First-principles data

monoclinic Au₂Pd₃Sb₂ (C2/m) / r2SCAN meta-GGA / mean Bader effective charge QB of Pd: -0.24 e / mean Bader effective charge QB of Au: -0.21 e / mean Bader effective charge QB of Sb: 0.56 e
KPuO3Cl (Cmcm) / r²SCAN+U / mean Bader effective charge QB of K: 0.89 e / mean Bader effective charge QB of Pu: 2.70 e / mean Bader effective charge QB of Cl: -0.76 e / mean Bader effective charge QB of O: -0.94 e